Calculated properties

Formula & Space group & Theory & Wavelength of the dip in reflectivity [nm] & Reflectance at the dip minimum [%] \\
\hline
Ru$_2$FeNb & Fm-3m & r2SCAN meta-GGA & 600 & 51 \\
Ni$_4$BaSb$_{12}$ & Im-3 & r2SCAN meta-GGA & 470 & 56 \\
ScZrGa4 & Immm & r2SCAN meta-GGA & 560 & 50 \\
L12 titanium trialuminide & - & r2SCAN meta-GGA & 660 & 43 \\
RhCoSi & P4/nmm & r2SCAN meta-GGA & 550 & 45 \\
Li2SrZn2Ge2 & R-3m & r2SCAN meta-GGA & 440 & 40 \\
La$_2$GeS & R-3m & r²SCAN+rVV10 & 530 & 28 \\
Sc5Pb3 & P63/mcm & r2SCAN meta-GGA & 400 & 36 \\
Al$_{19}$AuLa$_5$ & I4mm & r2SCAN meta-GGA & 520 & 58 \\
AlInAg$_2$ & Pmm2 & r2SCAN meta-GGA & 450 & 72 \\
AlZr$_3$ & Pm-3n & r2SCAN meta-GGA & 530 & 58 \\
ScYSb & I4/mmm & r²SCAN+rVV10 & 580 & 31 \\
NiCaAs$_2$ & Cmcm & r2SCAN meta-GGA & 390 & 38 \\
PdRuZrSc & F-43m & r2SCAN meta-GGA & 410 & 40 \\
BiSnNb & Fddd & r2SCAN meta-GGA & 520 & 53 \\
Rh$_3$Zr$_2$Sc & P4/mmm & r2SCAN meta-GGA & 480 & 34 \\